N on O's site in amorphous In-Ga-Zn oxide (In:Ga:Zn = 10:1:1), at an O site originally bonded to Ga at 1.87 Å, In at 2.19 Å, In at 2.31 Å, Fermi level at the conduction band minimum, against ½N2 and ½O2 | HISS (remark: a learned potential made the glass; not checked against measurements, and a related check on crystals missed; one site in one model) | ΔEf (charge +1): 5.74 eV | ΔEf (charge -1): 4.27 eV
CH2NHC adsorbate on CoSi2(111), Si-terminated | rev-vdW-DF2 (remark: this method missed its lab check) | formation energy w.r.t. CH4(g) + NH3(g) + H2(g): 2.73 eV
Mo(CH3C(CH2)(CH3)N)* on Mo(110) | r²SCAN+rVV10//rev-vdW-DF2 (remark: the same calculation in rev-vdW-DF2 missed its lab check) | E_f (vs. Mo(s), CH4(g), NH3(g), H2(g)): 2.70 eV
interstitial O in amorphous Ga-Zn-O with an Ga/Zn atomic ratio of 2/1, at a site where it rests at charge 0 as a peroxide ion, with O bonded to Ga at 1.92 Å, Zn at 1.96 Å, and O bonded to Ga at 1.87 Å, Fermi level at the conduction band minimum, against ½O2 | HISS (remark: a learned potential made the glass; not checked against measurements, and a related check on crystals missed; a single hole may be bound too weakly; one site in one model; a lower form of another sort isn't counted) | ΔEf (charge -1): -0.63 eV
interstitial H near the interfaces of Hf0.5Zr0.5O2 on an interfacial SiO2 layer on Si(001), 1.6 Å into the amorphous SiO2 from interface 1, the upper (001) face of Si against SiO2, bonded to 1 Si at charge +1, bonded to 1 Si at charge -1, Fermi level at the VBM of Si, against H2 molecules | HSE06 (remark: one site in one model; not converged with the cell's size; its depth differs with its charge; not checked against measurements) | ΔEf, charge state -1: 1.79 eV
interstitial molecular O2 in amorphous indium zinc oxide (In:Zn = 2:1), at a site beside a void where it rests at charge 0 as a triplet O2 molecule, with O bonded to Zn at 2.20 Å, and O bonded to Zn at 2.22 Å, Fermi level at the conduction band minimum, against O2 gas | HSE06 (relaxed in HSE06) (remark: a learned potential made the glass; not checked against measurements, and a related check on crystals missed; without dispersion; one site in one model; includes a lasting rearrangement of the glass) | ΔEf (charge -1): 0.53 eV
Mo atom adsorbed on the Si-terminated Mo3Si(110) surface | r²SCAN+rVV10//rev-vdW-DF2 (remark: the same calculation in rev-vdW-DF2 missed its lab check) | formation energy with respect to Mo(s): 1.27 eV
adsorbed H atom on Si-precovered Ru(0001), Si precoverage 11.8 × 10¹⁴ cm⁻², periodic surface cell of 1.02 square nanometres | optB88-vdW//rev-vdW-DF2 (remark: the same calculation in rev-vdW-DF2 missed its lab check on clean surfaces; the surface itself rearranges; the layer rearranges into a lower form than its reference) | formation energy relative to H2(g): -0.69 eV | change in adsorbate binding energy from the clean surface (positive = weakened, negative = strengthened): -0.14 eV
interstitial chlorine in amorphous indium gallium zinc oxide (In:Ga:Zn = 1:2:1), site optimized at q = -1 to chloride, Cl bound to Zn, In and In neighbors at 2.31, 2.96 and 2.99 Å respectively, εF at the CBM, Cl chemical potential from ½Cl2 | DD-PBE0 (remark: a learned potential made the glass; not checked against measurements; one site in one model) | ΔEf (charge -1): -2.15 eV
SiH adsorbate on PtSi(011) with Si termination, indexed with axes b < a < c | rev-vdW-DF2 (remark: this method missed its lab check) | E_form using SiH4 gas and H2 gas as references: -0.28 eV
Rh(CH3)(PF3)2 adsorbed on Rh(211) | r²SCAN+rVV10//rev-vdW-DF2 (remark: the same calculation in rev-vdW-DF2 missed its lab check; some starts fell apart, so it may be short-lived; the slab's lower magnetic state isn't used) | formation energy relative to Rh(s), CH4(g), HF(g), PH3(g) and H2(g): -6.16 eV
single hydrogen atom at an oxygen vacancy site in amorphous In-Ga-Zn oxide, cation ratio In:Ga:Zn = 3:1:1, averaged across sites, EF at the CBM, relative to half the O2 and half the H2 energies | r2SCAN (remark: a learned potential made the glass; not checked against measurements) | ΔEf (charge +1): 2.71 eV
CH3NC(CH3)NCH(ads) on CoAl(110) with Al/Co termination | optB88-vdW//rev-vdW-DF2 (remark: the same calculation in rev-vdW-DF2 missed its lab check) | formation energy w.r.t. CH4(g) + NH3(g) + H2(g): 3.41 eV
SiClI adsorbate on IrSi(011) with Si termination, indexed with axes b < a < c | rev-vdW-DF2 (remark: this method missed its lab check) | formation energy relative to HCl(g), SiH4(g), HI(g) and H2(g): -3.40 eV
SiHI adsorbed on Co/Si-terminated CoSi(100) | r²SCAN+rVV10//rev-vdW-DF2 (remark: the same calculation in rev-vdW-DF2 missed its lab check; a bond is so stretched that an adsorbate may be little more than its pieces; the slab's lower magnetic state isn't used) | formation energy w.r.t. SiH4(g) + HI(g) + H2(g): -2.40 eV
Ta(NH)Cl4 adsorbed on N-terminated ε-TaN(10-11) | r²SCAN+rVV10//rev-vdW-DF2 (remark: the same calculation in rev-vdW-DF2 missed its lab check; a bond is so stretched that an adsorbate may be little more than its pieces; some starts fell apart, so it may be short-lived) | E_f (vs. Ta(s), HCl(g), NH3(g), H2(g)): -9.03 eV